Simulation summary

With DFT-PBE, we obtain for a (0 0 1) slab of CeFeNiSi (Cmcm) (8.0 Å slab) (remark: doubtful) a ⟨d_NN⟩ of 2.402 Å, a geometric slab thickness excluding atomic radii of 6.275 Å and a smallest interatomic separation of 2.259 Å.
Calculations on the (100) surface of InAlN2 (Pna21) (14.3 Å film) with DFT-PBEsol yield a ⟨d_NN⟩ of 1.920 Å, a geometric slab thickness excluding atomic radii of 12.52 Å and a smallest interatomic separation of 1.766 Å.
Calculations on a (0001) slab of tistarite (Ti2O3) (6.9 Å slab) with DFT-PBEsol yield a ⟨d_NN⟩ of 1.914 Å, a geometric slab thickness excluding atomic radii of 5.540 Å and a smallest interatomic separation of 1.822 Å.
Calculations on a sheet of Mg2ZnCl6 (C2/m) (1 layer) with PBE+D3(BJ) yield a ⟨d_NN⟩ of 2.485 Å, a height difference Δz between the highest and lowest atoms of 2.772 Å and a lattice parameter a of 6.221 Å.